DFT results

We ran HSE06-D3(BJ)//r2SCAN+rVV10 on the reaction [C6H6N]* + Hf(OtBu)4 → OtBu* + [C6H6N]Hf(OtBu)3 (Hf(OtBu)4 = tetrakis(tert-butoxo)hafnium) at a full inhibitor layer of aniline (bound by aniline + OH* → C6H6N* + H2O; 4.2 per nm²), less one molecule per cell, on amorphous HfO2 with 6.7 OH per nm² (1.19 nm² cell) (remark: not checked against measurements; an unconfirmed saddle; one patch of a glass that a learned potential made) and found that its transition-state energy (relative to the separated reactants) is 0.94 eV.

When an O atom (bonded to 2 In and 2 Ga; 2.50 Å from the defect) at interstitial H (charge +1; as a hydroxyl; nearest metals Zn at 2.2 Å, Ga at 2.4 Å, In at 2.7 Å, Ga at 2.8 Å and In at 2.9 Å) in InGaZnO4 in the amorphous state is calculated with r2SCAN (remark: not checked against measurements; a learned potential made the glass; without the cell's charged background, about 0.2 eV higher per unit of positive charge; with the core hole its sign may differ), the initial-state O 1s binding-energy shift (relative to its element's mean in the defect-free film) is -0.02 eV and the initial-state O 1s binding-energy shift (relative to the same atom without the defect) is 0.07 eV.